Computed values

Crystal  Symmetry  Case  Method  Remark  Result
HfZrMoZn  P4mm  (110) surface, 9.5 Å film  HSE06 hybrid DFT  -  N(E) within ~0.2 eV of EF 0.754 states/eV per atom
MnPd₂Ga  -  slab cut parallel to the (100) plane, t_film ≈ 8 Å, surface ∥ parent {110}_tet, Al replacing the outermost Ga  r2SCAN meta-GGA  doubtful  N(E) within ~0.2 eV of EF 0.429 states/eV per atom; spin polarization near EF -11.40 %
Zr₃PtN  Cmcm  -  HISS  -  N(E) within ~0.2 eV of EF 0.385 states/eV per atom
CaPdIn2  Cmcm  (001) surface, 3.9 Å film  vdW-DF3-opt1  -  N(E) within ~0.2 eV of EF 1.203 states/eV per atom
WMoC  P-3m1  (10-10) surface, 10.5 Å film  HSE06 hybrid DFT  -  N(E) within ~0.2 eV of EF 0.459 states/eV per atom
CaNi4Ge6  I-42m  (100) surface, 9.4 Å film  r2SCAN meta-GGA  -  N(E) within ~0.2 eV of EF 0.514 states/eV per atom
Ag₂CrO₂  P3̄m1  (101̄0)-oriented surface, film 7.6 angstroms in thickness  PBEsol+U  -  N(E) within ~0.2 eV of EF 0.260 states/eV per atom; spin polarization near EF 56.87 %; maximum local spin moment 2.934 Bohr magnetons
SrCa₅Zn₄  P4/mmm  (110)-oriented surface, film 5.2 angstroms in thickness  HSE06 hybrid DFT  doubtful  N(E) within ~0.2 eV of EF 0.703 states/eV per atom
Ti2PdSi2  P4/mbm  -  optB88-vdW  -  N(E) within ~0.2 eV of EF 0.552 states/eV per atom
rocksalt yttrium antimonide  Fm3̄m  (001)-oriented surface, film 18.4 angstroms in thickness  DFT (PBEsol)  -  N(E) within ~0.2 eV of EF 0.131 states/eV per atom
Co₂NiCu  I4̄m2  (100)-oriented surface, film 3.5 angstroms in thickness  DFT (PBEsol)  -  N(E) within ~0.2 eV of EF 1.220 states/eV per atom; spin polarization near EF -67.02 %; maximum local spin moment 1.734 Bohr magnetons
Ti8Ir2Ga  C2/m  (100) surface, 11.3 Å film  DFT (PBEsol)  -  N(E) within ~0.2 eV of EF 1.276 states/eV per atom